compound; case; theory; remark; net Bader charge of the reacting Ru atom at the TS [e]; net Bader charge of the reacting Si atom at the TS [e]; net Bader charge of the reacting N atom at the TS [e]
bare Ru(0001) slab; reaction SiMe2(tBu)(NMe2) → SiMe2(tBu)* + NMe2* (SiMe2(tBu)(NMe2) = (tert-butyl)(dimethylamino)dimethylsilane), lateral cell area: 1.01 nm²; r2SCAN+rVV10; crowded by its periodic images; 0.17; 2.38; -1.23